{"formula": "ilmenite-type zinc metasilicate", "sg": "No. 148", "xc": "r²SCAN", "calculated band gap [eV]": 4.7}